1. Ca₁₆AlSn₁₄TaO₄₈ (P1̄), no spin: r2SCANh density 5.62 g/cm^3
2. Mg16NS15 (Fmm2): r2SCANh density 2.09 g/cm^3, energy above the convex hull of competing phases 100 meV per atom
3. zirconium tantalum nitride ZrTa₆₃N₆₄ (Fm3̄m), no spin: r2SCAN meta-GGA density 15.00 g/cm^3, atomization energy per atom 7.36 eV/atom, electronic density of states at the Fermi level N(EF) 0.315 per eV per atom
4. CaCe₂B₂N₄ (Immm): r2SCAN meta-GGA density 5.74 g/cm^3, energy above the convex hull of competing phases 15 meV per atom, atomization energy per atom 6.09 eV/atom
5. calcium copper oxide Ca₃Cu₂O₅ (Immm): r2SCAN+rVV10 density 4.54 g/cm^3, energy above the convex hull of competing phases 4 meV per atom, atomization energy per atom 5.22 eV/atom
6. LaNi₂AsO₆ (P1): r2SCAN+U+rVV10 density 5.84 g/cm^3, energy above the convex hull of competing phases 194 meV per atom
7. scandium sulfide Sc₅S₃ (Pnma): r2SCAN meta-GGA density 3.71 g/cm^3, energy above the convex hull of competing phases 190 meV per atom, atomization energy per atom 5.03 eV/atom, electronic density of states at the Fermi level N(EF) 0.54 per eV per atom
8. molybdenum osmium silicide Mo₁₁OsSi₂₄ (P1): r2SCAN meta-GGA density 6.66 g/cm^3, energy above the convex hull of competing phases 86 meV per atom, atomization energy per atom 5.44 eV/atom